DFT results

* polar orthorhombic ZrO2 (space group 29) with cation-site Mn at 3.12% and compensating O vacancies on 1.56% of the O sublattice, mechanically free, single Zr31MnO63 SQS, monodomain, long axis as 1, polarization as 3, sign of P taken from the fluorite reference: HSE06 (remark: not checked against measurements) stiffness tensor element c44 83 GPa, stiffness tensor element c55 75 GPa, stiffness tensor element c66 111 GPa
* polar orthorhombic Hf0.5Zr0.5O2 (space group 29) with cation-site Ga at 6.25% and compensating O vacancies on 1.56% of the O sublattice, (111)-oriented film, ε = -1% (biaxial), one Hf15Zr15Ga2O63 special quasirandom structure, monodomain, x1 along the long cell axis, x3 along P referenced to fluorite: PBEsol (remark: not checked against measurements) stiffness tensor element c44 71 GPa, stiffness tensor element c55 59 GPa, stiffness tensor element c66 100 GPa
* Pca2_1 Hf0.5Zr0.5O2:(La,Si) with 12.5% La and 6.25% Si on the cation sublattice and 3.12% charge-compensating V_O on the O sublattice, mechanically free, single Hf13Zr13La4Si2O62 SQS, monodomain, long axis as 1, polarization as 3, sign of P taken from the fluorite reference: LDA (remark: not checked against measurements) stiffness tensor element c44 55 GPa, stiffness tensor element c55 45 GPa, stiffness tensor element c66 57 GPa
* polar Pca2₁ Hf0.5Zr0.5O2 with cation-site fractions of 6.25% Ca and 12.5% Nb, mechanically free, single Hf13Zr13Nb4Ca2O64 SQS, monodomain, long axis as 1, polarization as 3, sign of P taken from the fluorite reference: LDA (remark: not checked against measurements) stiffness tensor element c44 84 GPa, stiffness tensor element c55 90 GPa, stiffness tensor element c66 128 GPa
* polar orthorhombic HfO2 (space group 29) with cation-site Er at 18.8% and compensating O vacancies on 4.69% of the O sublattice, mechanically free, single Hf26Er6O61 SQS, monodomain, long axis as 1, polarization as 3, sign of P taken from the fluorite reference: HSE06 (remark: not checked against measurements; the polar phase is strongly distorted) stiffness tensor element c44 75 GPa, stiffness tensor element c55 58 GPa, stiffness tensor element c66 81 GPa
* polar o-phase Hf0.5Zr0.5O2 (Pca2_1) doped with Mg on 3.12% of cation sites, with 1.56% of the O sites vacant for charge compensation and a further 3.12% vacant uncompensated, mechanically free, single Zr16Hf15MgO61 SQS, monodomain, long axis as 1, polarization as 3, sign of P taken from the fluorite reference: r²SCAN (remark: not checked against measurements) stiffness tensor element c44 77 GPa, stiffness tensor element c55 73 GPa, stiffness tensor element c66 111 GPa
* polar orthorhombic (Pca21) HfO2 with Y on 6.25% of the cation sites and F on 3.12% of the anion sites, stress-free, one quasi-random Hf30Y2O62F2 cell, single domain, axis 1 the long one and 3 along the polarization as counted from fluorite: HSE06 (remark: not checked against measurements) stiffness tensor element c44 96 GPa, stiffness tensor element c55 86 GPa, stiffness tensor element c66 127 GPa
* polar o-phase HfO2 (Pca2_1) doped with Y on 6.25% of cation sites, with 1.56% of the O sites vacant for charge compensation and a further 1.56% vacant uncompensated, mechanically free, single Hf30Y2O62 SQS, monodomain, long axis as 1, polarization as 3, sign of P taken from the fluorite reference: PBEsol (remark: not checked against measurements) stiffness tensor element c44 84 GPa, stiffness tensor element c55 81 GPa, stiffness tensor element c66 115 GPa
* Si-doped polar orthorhombic Hf0.5Zr0.5O2 (Pca2₁) with Si on 6.25% of cation sites, (111)-oriented film, ε = -1% (biaxial), one Hf15Zr15Si2O64 special quasirandom structure, monodomain, x1 along the long cell axis, x3 along P referenced to fluorite: PBEsol (remark: not checked against measurements) stiffness tensor element c44 78 GPa, stiffness tensor element c55 51 GPa, stiffness tensor element c66 100 GPa
* polar orthorhombic HfO2 (space group 29) with cation-site Sc at 6.25% and compensating O vacancies on 1.56% of the O sublattice, (111)-oriented film, ε = +2% (biaxial), one Hf30Sc2O63 special quasirandom structure, monodomain, x1 along the long cell axis, x3 along P referenced to fluorite: LDA (remark: not checked against measurements) stiffness tensor element c44 81 GPa, stiffness tensor element c55 75 GPa, stiffness tensor element c66 114 GPa
* Ce-doped polar orthorhombic ZrO2 (Pca2₁) with Ce on 6.25% of cation sites, (111)-oriented film, ε = -3% (biaxial), one Zr30Ce2O64 special quasirandom structure, monodomain, x1 along the long cell axis, x3 along P referenced to fluorite: PBEsol (remark: not checked against measurements) stiffness tensor element c44 78 GPa, stiffness tensor element c55 83 GPa, stiffness tensor element c66 120 GPa
* polar orthorhombic HfO2 (space group 29) with cation-site Be at 3.12% and compensating O vacancies on 1.56% of the O sublattice, (001)-oriented film, ε = 0% (biaxial), one Hf31BeO63 special quasirandom structure, monodomain, x1 along the long cell axis, x3 along P referenced to fluorite: r²SCAN (remark: not checked against measurements) stiffness tensor element c44 91 GPa, stiffness tensor element c55 81 GPa, stiffness tensor element c66 124 GPa